Calculated properties

| crystal | space group | functional | remark | volume [Å³ per atom] |
|---|---|---|---|---|
| rhombohedral CaMn3SiGe3O12 | R-3 | r2SCAN meta-GGA | not the ground state | 10 |